Calculated properties

In(NO3)3 (space group Cc, no. 9) by DFT-r2SCAN -> longitudinal piezoelectric e constant maximised over direction 0.61 C m⁻², max. longitudinal piezo coefficient d 21.9 pC/N, largest longitudinal open-circuit electric field per unit uniaxial stress 364 mV m/N, max. coupling kt² 19.7 %, maximum squared thickness-shear coupling factor 13.6 %, largest effective transverse piezoelectric coefficient of a clamped film 0.22 C m⁻²
Y3Au3Sb4 (space group I-43d, no. 220) by DFT-r2SCAN -> longitudinal piezoelectric e constant maximised over direction 1.09 C m⁻², max. longitudinal piezo coefficient d 12.5 pC/N, highest piezoelectric d constant for shear deformation 21.7 pC/N, hydrostatic d coefficient magnitude 0.0 pC/N, largest longitudinal open-circuit electric field per unit uniaxial stress 42.7 mV m/N, max. coupling kt² 2.9 %
Cu3NbTe3S (space group R3m, no. 160) by r2SCAN+rVV10 and r2SCAN -> longitudinal piezoelectric e constant maximised over direction 0.19 C m⁻², max. longitudinal piezo coefficient d 3.7 pC/N, highest piezoelectric d constant for shear deformation 4.7 pC/N, hydrostatic d coefficient magnitude 1.9 pC/N, largest longitudinal open-circuit electric field per unit uniaxial stress 48.5 mV m/N, max. coupling kt² 0.8 %
AgMgP2O7 (space group C2, no. 5) by r2SCAN and HSE06 -> longitudinal piezoelectric e constant maximised over direction 0.54 C m⁻², max. longitudinal piezo coefficient d 3.8 pC/N, highest piezoelectric d constant for shear deformation 9.9 pC/N, hydrostatic d coefficient magnitude 0.4 pC/N, largest longitudinal open-circuit electric field per unit uniaxial stress 40.2 mV m/N, max. coupling kt² 2.1 %
CuP3O9 (space group Cc, no. 9) by r2SCAN and HSE06 -> longitudinal piezoelectric e constant maximised over direction 0.18 C m⁻², max. longitudinal piezo coefficient d 1.4 pC/N, highest piezoelectric d constant for shear deformation 2.2 pC/N, hydrostatic d coefficient magnitude 0.9 pC/N, largest longitudinal open-circuit electric field per unit uniaxial stress 22.9 mV m/N, max. coupling kt² 0.3 %
SrVMoO6 (space group P1) by r2SCAN+U and HSE06 -> longitudinal piezoelectric e constant maximised over direction 0.55 C m⁻², max. longitudinal piezo coefficient d 8.1 pC/N, highest piezoelectric d constant for shear deformation 15.6 pC/N, hydrostatic d coefficient magnitude 3.2 pC/N, largest longitudinal open-circuit electric field per unit uniaxial stress 52.7 mV m/N, max. coupling kt² 1.4 %
zinc-blende BeS (space group F-43m) by DFT-r2SCAN -> longitudinal piezoelectric e constant maximised over direction 0.28 C m⁻², max. longitudinal piezo coefficient d 1.6 pC/N, highest piezoelectric d constant for shear deformation 2.7 pC/N, hydrostatic d coefficient magnitude 0.0 pC/N, largest longitudinal open-circuit electric field per unit uniaxial stress 25.0 mV m/N, max. coupling kt² 0.6 %
Ba3Y4O9 (space group R32, no. 155) by DFT-r2SCAN -> longitudinal piezoelectric e constant maximised over direction 0.05 C m⁻², max. longitudinal piezo coefficient d 0.4 pC/N, highest piezoelectric d constant for shear deformation 4.8 pC/N, hydrostatic d coefficient magnitude 0.0 pC/N, largest longitudinal open-circuit electric field per unit uniaxial stress 2.1 mV m/N, max. coupling kt² 0.0 %
TbAgTe2 (space group P-42_1m, no. 113) by r2SCAN+rVV10 and r2SCAN -> longitudinal piezoelectric e constant maximised over direction 0.33 C m⁻², max. longitudinal piezo coefficient d 4.6 pC/N, highest piezoelectric d constant for shear deformation 16.1 pC/N, hydrostatic d coefficient magnitude 0.0 pC/N, largest longitudinal open-circuit electric field per unit uniaxial stress 28.7 mV m/N, max. coupling kt² 0.8 %
Ba3B2N4 (space group P2_12_12_1, no. 19) by DFT-r2SCAN -> longitudinal piezoelectric e constant maximised over direction 0.21 C m⁻², max. longitudinal piezo coefficient d 4.2 pC/N, highest piezoelectric d constant for shear deformation 9.4 pC/N, hydrostatic d coefficient magnitude 0.0 pC/N, largest longitudinal open-circuit electric field per unit uniaxial stress 29.3 mV m/N, max. coupling kt² 0.3 %
Y4Zr3O12 (space group P1, no. 1) by DFT-r2SCAN -> longitudinal piezoelectric e constant maximised over direction 0.91 C m⁻², max. longitudinal piezo coefficient d 5.5 pC/N, highest piezoelectric d constant for shear deformation 7.9 pC/N, hydrostatic d coefficient magnitude 3.0 pC/N, largest longitudinal open-circuit electric field per unit uniaxial stress 26.6 mV m/N, max. coupling kt² 1.6 %
C8H6CdClN3O3S (space group P21) by r2SCAN+rVV10 and r2SCAN -> longitudinal piezoelectric e constant maximised over direction 0.08 C m⁻², hydrostatic d coefficient magnitude 3.4 pC/N, max. coupling kt² 0.3 %, maximum squared thickness-shear coupling factor 0.6 %, largest effective transverse piezoelectric coefficient of a clamped film 0.08 C m⁻², energy-harvesting figure of merit FOM_max 0.14 GPa
Na2ZnSn2S6 (space group Fdd2, no. 43) by r2SCAN+rVV10 and r2SCAN -> longitudinal piezoelectric e constant maximised over direction 0.43 C m⁻², max. longitudinal piezo coefficient d 22.6 pC/N, hydrostatic d coefficient magnitude 3.6 pC/N, largest longitudinal open-circuit electric field per unit uniaxial stress 252 mV m/N, max. coupling kt² 5.8 %, largest effective transverse piezoelectric coefficient of a clamped film 0.52 C m⁻²
LiB6C (space group Amm2, no. 38) by DFT-r2SCAN -> longitudinal piezoelectric e constant maximised over direction 0.29 C m⁻², max. longitudinal piezo coefficient d 0.9 pC/N, highest piezoelectric d constant for shear deformation 1.9 pC/N, hydrostatic d coefficient magnitude 0.2 pC/N, largest longitudinal open-circuit electric field per unit uniaxial stress 14.2 mV m/N, max. coupling kt² 0.3 %
trigonal Co3B7O13Cl boracite by r2SCAN+U and HSE06 -> longitudinal piezoelectric e constant maximised over direction 0.32 C m⁻², max. longitudinal piezo coefficient d 1.7 pC/N, highest piezoelectric d constant for shear deformation 3.3 pC/N, hydrostatic d coefficient magnitude 0.9 pC/N, largest longitudinal open-circuit electric field per unit uniaxial stress 24.5 mV m/N, max. coupling kt² 0.7 %
MgZn4O5 (space group P3m1, no. 156) by DFT-r2SCAN -> longitudinal piezoelectric e constant maximised over direction 1.37 C m⁻², max. longitudinal piezo coefficient d 13.2 pC/N, highest piezoelectric d constant for shear deformation 17.5 pC/N, hydrostatic d coefficient magnitude 0.9 pC/N, largest longitudinal open-circuit electric field per unit uniaxial stress 129 mV m/N, max. coupling kt² 10.7 %
stannite Ag2CdSnS4 by r2SCAN+rVV10 and r2SCAN -> longitudinal piezoelectric e constant maximised over direction 0.39 C m⁻², max. longitudinal piezo coefficient d 10.8 pC/N, highest piezoelectric d constant for shear deformation 21.4 pC/N, hydrostatic d coefficient magnitude 0.0 pC/N, largest longitudinal open-circuit electric field per unit uniaxial stress 116 mV m/N, max. coupling kt² 1.9 %
YScCr2O6 (space group R3, no. 146) by r2SCAN+U and HSE06 -> longitudinal piezoelectric e constant maximised over direction 2.11 C m⁻², max. longitudinal piezo coefficient d 13.2 pC/N, highest piezoelectric d constant for shear deformation 13.5 pC/N, hydrostatic d coefficient magnitude 8.0 pC/N, largest longitudinal open-circuit electric field per unit uniaxial stress 81.8 mV m/N, max. coupling kt² 13.8 %
CdInSbTe (space group R3m, no. 160) by r2SCAN+rVV10 and r2SCAN -> longitudinal piezoelectric e constant maximised over direction 0.03 C m⁻², max. longitudinal piezo coefficient d 0.6 pC/N, highest piezoelectric d constant for shear deformation 1.6 pC/N, hydrostatic d coefficient magnitude 0.1 pC/N, largest longitudinal open-circuit electric field per unit uniaxial stress 5.3 mV m/N, max. coupling kt² 0.0 %
Mg3TeO6 (space group R3) by DFT-r2SCAN -> longitudinal piezoelectric e constant maximised over direction 0.46 C m⁻², max. longitudinal piezo coefficient d 2.0 pC/N, highest piezoelectric d constant for shear deformation 3.8 pC/N, hydrostatic d coefficient magnitude 1.1 pC/N, largest longitudinal open-circuit electric field per unit uniaxial stress 24.1 mV m/N, max. coupling kt² 0.9 %
YP3O9 (space group Cc, no. 9) by DFT-r2SCAN -> longitudinal piezoelectric e constant maximised over direction 0.16 C m⁻², max. longitudinal piezo coefficient d 3.5 pC/N, highest piezoelectric d constant for shear deformation 4.8 pC/N, hydrostatic d coefficient magnitude 4.2 pC/N, largest longitudinal open-circuit electric field per unit uniaxial stress 71.3 mV m/N, max. coupling kt² 1.1 %
β-La2WO6 by DFT-r2SCAN -> longitudinal piezoelectric e constant maximised over direction 0.21 C m⁻², max. longitudinal piezo coefficient d 2.2 pC/N, highest piezoelectric d constant for shear deformation 10.6 pC/N, hydrostatic d coefficient magnitude 0.0 pC/N, largest longitudinal open-circuit electric field per unit uniaxial stress 7.0 mV m/N, max. coupling kt² 0.1 %
VOF (space group P2_1, no. 4) by r2SCAN+U and HSE06 -> longitudinal piezoelectric e constant maximised over direction 0.61 C m⁻², max. longitudinal piezo coefficient d 4.4 pC/N, highest piezoelectric d constant for shear deformation 11.4 pC/N, hydrostatic d coefficient magnitude 0.1 pC/N, largest longitudinal open-circuit electric field per unit uniaxial stress 36.0 mV m/N, max. coupling kt² 1.0 %